Calculated properties

Formula & Space group & System & Method & Remark & Result \\
\hline
Ni3InN & Pm-3m & Zn substituting for In, 1 in 8 & LDA & - & electronic density of states near the Fermi level (within about 0.4 eV) 0.518 states/eV per atom \\
MgYPt$_{2}$ & - & thin film exposing the (110) face, ca. 7 Å thick, outermost magnesium exchanged for indium & HSE06 & doubtful & vacuum work function 3.93 eV \\